{"formula": "HfZr2TiO8", "sg": "P2", "xc": "PBE", "conduction-band effective mass [m_0]": 0.84}
{"formula": "monoclinic In2GeSiO7", "sg": "Cm", "xc": "PBEsol", "conduction-band effective mass [m_0]": 0.30}
{"formula": "ZnCdSSe", "sg": "R3m", "xc": "WC", "conduction-band effective mass [m_0]": 0.10}
{"formula": "Ca2In2O5", "sg": "Ima2", "case": "+1% biaxial strain in the (001) plane", "xc": "r2SCAN", "conduction-band effective mass [m_0]": 0.34}
{"formula": "triclinic In4SeS3", "sg": "P1", "case": "(001) plane strained biaxially by -0.75%", "xc": "r2SCAN+D4", "conduction-band effective mass [m_0]": 0.30}
{"formula": "monoclinic TiZrSc4Ba2O12", "sg": "Pm", "xc": "PBEsol", "remark": "doubtful", "conduction-band effective mass [m_0]": 5.39}
{"formula": "monoclinic Ge3Si3N8", "sg": "C2", "xc": "GLLB-SC", "conduction-band effective mass [m_0]": 0.36}
{"formula": "monoclinic AlYN2", "sg": "C2/m", "xc": "r2SCAN", "conduction-band effective mass [m_0]": 0.33}
{"formula": "GeSi4", "sg": "R3m", "case": "-1.5% uniaxial strain along [11-20]", "xc": "PBEsol", "remark": "doubtful: the gap is so narrow that the bands may be inverted", "conduction-band effective mass [m_0]": 0.26}
{"formula": "fluorite-type SrF2", "case": "(001) plane strained biaxially by +1.5%", "xc": "PBE", "conduction-band effective mass [m_0]": 0.52}
{"formula": "monoclinic Zr3Ge3N8", "sg": "C2", "case": "(100) plane strained biaxially by +1%", "xc": "PBEsol", "conduction-band effective mass [m_0]": 0.60}
{"formula": "rhombohedral GeBiSbTe4", "sg": "R-3m", "case": "uniaxially strained by -1% along [1-100]", "xc": "r2SCAN+rVV10", "conduction-band effective mass [m_0]": 0.12}
{"formula": "tetragonal ZrHfSi2O8", "sg": "I-4m2", "xc": "PBE", "remark": "doubtful", "conduction-band effective mass [m_0]": 2.15}
{"formula": "cubic perovskite PbCsBr3", "case": "uniaxially strained by +1.5% along [110]", "xc": "LDA", "remark": "doubtful: the result may have an error that comes from the set-up or the analysis", "conduction-band effective mass [m_0]": 0.20}
{"formula": "RbKAl2F8", "sg": "Cmmm", "xc": "PBEsol", "conduction-band effective mass [m_0]": 0.51}
{"formula": "cubic PbRbI3", "xc": "revPBE", "conduction-band effective mass [m_0]": 0.19}
{"formula": "trigonal MoWTe4", "sg": "P-3m1", "case": "+1.6% (0001) biaxial strain, out-of-plane dimension fixed", "xc": "LDA", "remark": "doubtful", "conduction-band effective mass [m_0]": 0.80}
{"formula": "tetragonal Ti2La3N3O4", "sg": "I-4m2", "case": "pressure: 8 GPa", "xc": "LDA", "conduction-band effective mass [m_0]": 0.37}
{"formula": "orthorhombic Ti2SrBa3O8", "sg": "Amm2", "case": "lattice fixed to that of Ba3SrZr2O8", "xc": "PBEsol", "remark": "doubtful", "conduction-band effective mass [m_0]": 0.72}
{"formula": "rhombohedral Zn3Pb2S4Se", "sg": "R3m", "xc": "LDA", "remark": "doubtful: the gap is so narrow that the bands may be inverted", "conduction-band effective mass [m_0]": 0.51}
{"formula": "tetragonal Zn4SeTe3", "sg": "I-42m", "xc": "PBE", "conduction-band effective mass [m_0]": 0.09}
{"formula": "tetragonal Al5P4As", "sg": "I-4", "xc": "LDA", "remark": "doubtful", "conduction-band effective mass [m_0]": 0.31}
{"formula": "tetragonal TaYO4", "sg": "P-4m2", "xc": "PW91", "remark": "doubtful", "conduction-band effective mass [m_0]": 0.70}
{"formula": "orthorhombic CuAuCs2O4", "sg": "Amm2", "xc": "PBEsol+U", "remark": "doubtful", "conduction-band effective mass [m_0]": 2.08}